Sc5Mg2Ni2Pd (P4/mbm) by r2SCAN => 3d-projected local density of states at the Fermi level per eV per scandium atom 0.81, 3d-projected local density of states at the Fermi level per eV per nickel atom 0.20, 4d-projected local density of states at the Fermi level per eV per palladium atom 0.095